- orthorhombic ordered PbS₀.₅Se₀.₅ (space group Amm2): LDA lowest optical-branch frequency at the BZ center (negative for an imaginary mode) 31.81 cm⁻¹
- NaCl-type InAs, ε_biax = +1.6% in the (111) plane: PBEsol lowest optical-branch frequency at the BZ center (negative for an imaginary mode) 113.4 cm⁻¹